DFT results

Formula & System & Method & Remark & Result \\
\hline
P42/mnm SnO2 with [H_O] = 1.1×10²¹ cm⁻³ (2.08% of O sites) & periodically repeated neutral dopants, lattice constants fixed at the undoped r2SCAN values, no SOC & r2SCAN & the same calculation in HSE06 missed its lab check & calculated ΔE_g (undoped host, same electron density, jellium background) -0.007 eV; blue shift of the absorption edge of the undoped host at the same electron concentration in jellium 1.483 eV; optical effective mass m*_opt of the dopant-free host with as many extra electrons and a uniform neutralizing background 0.405 m_e; unscreened free-carrier plasma energy of the undoped crystal with as many electrons and a uniform neutralising background 1.98 eV \\
thermal ALD growth of Ir on the Ir(211) substrate with an Ir(MeCp)(chd) half-cycle followed by the H2O half-cycle & doses: 10 Pa for 2 s then 100 Pa for 10 s, with 5 s purges, chd: 1,3-cyclohexadiene & a mean-field microkinetic model on rev-vdW-DF2 (worse than guessing on published processes) & this model missed its lab check; every site acts as a step edge in the model; the precursor already loosens a ligand as it lands; the model has no sink for the precursor's carbon, so any that stays limits growth; no sign that the precursor is stable; rests on which adsorbates are assumed to crowd each other; the precursor may go on decomposing, so the real window may end far lower; the film may be impure; by-products leave only because the model's crowding weakens their binding; near this end, growth that counts as self-limited may still rise with the dose & ALD process window, max. temperature (50–400 °C scanned) 400 °C \\
H-transfer step from adsorbed CH3CH(C)NCHCNCCH2 to the Ni(111) surface, CH3CH(C)NCHCNCCH2* → CH3CH(C)NCHCNCCH* + H* & - & optB88-vdW//rev-vdW-DF2 & the same calculation in rev-vdW-DF2 missed its lab check; close to its periodic image, so may depend on the cell's size & barrier height from the adsorbed reactant to the transition state 0.66 eV \\
SiH4 adsorbed on Si(100)-(2×1), with one Cl on each dimer atom & coverage 0.85 per nm², intact & CCSD(T)-corrected RPA+rSE//r2SCAN+rVV10 & not checked against measurements & E_slab+ads − E_slab − E_ads,free -0.15 eV \\
a-InGaZnO4 cooled at a rate of 270 × 10¹² K/s & Ga atom (bonded to 4 O; 3.06 Å from the defect) at an O vacancy (charge 0; the missing O was bonded to 2 In and 1 Ga; nearest metals In at 1.7 Å, In at 2.1 Å, Ga at 2.4 Å, Ga at 3.1 Å and Ga at 3.4 Å) & HSE06 on r2SCAN geometries & such values missed their lab check; a learned potential made the glass; the structure isn't a minimum in HSE06 & ⁷¹Ga quadrupole coupling constant (C_Q) 16.4 MHz \\
oxygen vacancy in amorphous In–Ga–Zn–O (In:Ga:Zn = 3:2:1) & structure 6, 174 atoms per cell, E_F = E_C, μ = ½E(O2) & HSE06 (relaxed in HSE06) & a learned potential made the glass; not checked against measurements & E_form (q = +2, most stable site) 2.01 eV; E_form (q = 0, most stable site) 2.56 eV \\
gaseous SiF3(OtBu) & - & PBE0-D3(BJ) & - & Si-F bond distance, center to ligand 1.577 Å; Si-O bond distance, center to ligand 1.590 Å; central Si atomic charge from intrinsic atomic orbitals 2.05 e; Bader partial charge on the Si centre 3.33 e \\
amorphous Ga-Zn oxide (Ga:Zn = 1:1) & O atom (bonded to 2 Ga and 2 Zn; 3.96 Å from the defect) at interstitial H (charge -1; as a hydroxyl; nearest metals Ga at 2.5 Å, Ga at 2.5 Å, Zn at 2.5 Å, Zn at 2.6 Å and Zn at 2.8 Å) & r2SCAN & such values missed their lab check; a learned potential made the glass; metals trap two of the electrons, and in HSE06 such forms are almost never as stable as charge +1 & nuclear quadrupole coupling constant C_Q of ¹⁷O 2.20 MHz; electric field gradient asymmetry parameter 0.54 \\
2H-MoS2 & Si replacing S (SiS) & DD-RSH-CAM & not converged with the cell's size & emission FWHM at 300 K for electron capture in charge state 0 0.18 eV \\
H_i defect in amorphous In-Ga oxide, cation ratio In:Ga = 1:1 & avg. over O positions bonded to 4 In & r2SCAN & a learned potential made the glass; not checked against measurements & site energy relative to the O-site mean in charge state +1 0.15 eV \\
isolated slab with 7 metal-atom layers built from bulk ferroelectric Pca21 ZrO2 in the (001) orientation & polar axis along c, clean surfaces, labeled by the as-cut polarization & r2SCAN+rVV10 & not checked against measurements; the film left that phase as it relaxed, and what it became depends on the search & slab energy in excess of the bulk crystal divided by the total area of both surfaces 1.810 J/m^2; relative energy ΔE referenced to monoclinic P21/c bulk 465.6 meV per cation; difference in vacuum energy level, positively poled face minus negatively poled face 0.04 eV \\
amorphous Al2O3 surface at a coverage of 7.2 OH per nm² & C atom (bonded to 3 H and C) of intact adsorbed Si(nPr)Cl3, 0.90 nm⁻² coverage & PBEsol ΔSCF on r2SCAN+rVV10 geometries & not checked against measurements; one small patch, and a learned potential made the glass; the surface is metastable, as it has a lower form; at best metastable, as a reacted form is lower; a bond of the surface opens & core-level C 1s binding-energy shift (relative to C bonded to 3 H and C in gaseous Si(nPr)Cl3) -1.06 eV \\